r2SCAN+rVV10 shifted to the HSE06 gap predicts that tetragonal Br5Cs2SeTa in I4mm has a RI at 589 nm (polarization ⊥ c) of 2.10 and a n (E ∥ c, λ = 589 nm) of 2.34. r²SCAN predicts that HfZrPt in Pnma has a mean atoms-in-molecules (AIM) charge on Hf of 1.49 e, a mean atoms-in-molecules (AIM) charge on Zr of 1.46 e and a mean atoms-in-molecules (AIM) charge on Pt of -2.95 e. r2SCAN+U predicts that tetragonal CoF2 (cobaltous fluoride) in P4_2/mnm has a Néel temperature TN of 28 K, a TMF of 40 K, a Curie–Weiss θ of -55 K, a magnon bandwidth of 7.8 meV, a highest magnon speed of 2.6 km/s and a smallest spin wave velocity of 1.1 km/s. In the lab, it shows a Néel temperature of 37 K (rutile) and a Curie-Weiss temperature of -53 K. r²SCAN predicts that tetragonal Ag2InSr5 in I4/mcm has a plasma frequency of 2.21 eV, a vF,rms of 3.33 ×10⁵ m/s, a figure of merit ρ0λ of 36.0 ×10⁻¹⁶ Ω m², a minimum plasma frequency of 2.16 eV, a ħω_p (max) of 2.23 eV and a ρλ product along the best axis of 34.6 ×10⁻¹⁶ Ω m². r2SCAN+rVV10 predicts that C14H20FNOS in P21 has a hole effective mass along the a axis of 6.7 m₀ and a b-axis hole effective mass of 8.0 m₀. r²SCAN gives Y2CoAuAl4 in Amm2 a g(EF) of 0.40 per eV per atom. r²SCAN predicts that orthorhombic Hf3NZr in Immm has a (ρλ)_max (worst transport axis) of 14.9 ×10⁻¹⁶ Ω m². r²SCAN gives orthorhombic GaGeHf in Cmcm a C11 of 212 GPa, a C12 of 65.4 GPa, a C13 of 117 GPa, a C22 of 171 GPa, a C23 of 60.2 GPa and a C33 of 221 GPa. r²SCAN gives rhombohedral S2ScZr in R3m a mean atoms-in-molecules (AIM) charge on Sc of 1.59 e, a mean atoms-in-molecules (AIM) charge on Zr of 1.47 e and a mean atoms-in-molecules (AIM) charge on S of -1.53 e. r2SCAN+rVV10 predicts that Rb3DySc2Te6 in C2/m has a me* (DOS) of 1.7 m₀, an effective conduction band density of states (300 K) of 5.6e+19 per cm³, a ΔE to next CB of 0.11 eV, a hole effective mass of 0.48 m₀, an effective hole mass for density of states calculations of 0.96 m₀ and a VB effective density of states at 300 K of 2.3e+19 per cm³. r²SCAN gives Ca2LaAg2Al7 in R-3m a calculated energy band gap of 0.00 eV. r2SCAN+rVV10 shifted to the HSE06 gap predicts that cubic At6LiRb2Y in Fm-3m has a refractive index in the long-wavelength limit of 2.07, an ε_inf of 4.29, a n(589 nm) of 2.18, an Abbe number of 12, a lowest photon energy with direct absorption coefficient α_dir ≥ 1 μm⁻¹ of 3.52 eV and a calculated blueshift of the absorption onset from the bandgap of 0.14 eV. r²SCAN gives rhombohedral Ge4ScTi6 in R-3m a mean atoms-in-molecules (AIM) basin volume for Sc of 12.0 Å3, a mean atoms-in-molecules (AIM) basin volume for Ti of 12.5 Å3 and a mean atoms-in-molecules (AIM) basin volume for Ge of 24.9 Å3. HSE06 predicts that monoclinic Cl2EuF in C2/c has a calculated energy band gap of 1.93 eV. r²SCAN predicts that orthorhombic Al14GaGe in Amm2 has a bulk modulus B0 of 86 GPa. r²SCAN gives cubic AuLaYZn in F-43m a calculated E_gap with SO coupling of 0.00 eV.